Calculated properties

With transition-state theory on optB88-vdW//r2SCAN+rVV10 (no better than guessing on published processes), we obtain for the initial uptake of bis(tert-butylimido)bis(dimethylamido)molybdenum after the inhibitor (dimethylamino)trimethylsilane (100 Pa; a full layer wherever it stays) on bare Mo(110) versus amorphous Si3N4 with 4.3 NH2 and 4.3 NH per nm² (precursor at 10 Pa) (remark: r2SCAN+rVV10 missed its lab check on sticking probabilities; first steps on ideal surfaces, not a film's selectivity; one patch of a glass that a learned potential made; the slab has a lower form; this approach missed its lab check on selectivity; uptake on Mo(110) may be too low) a log10 of the uptake rate on Mo(110) over that on Si3N4 (150 °C) of -11.5 and a log10 of the uptake rate on Mo(110) over that on Si3N4 (250 °C) of -10.1.